Cu3Zn3In (Pmmm) | r2SCAN | volume per atom: 14 A^3/atom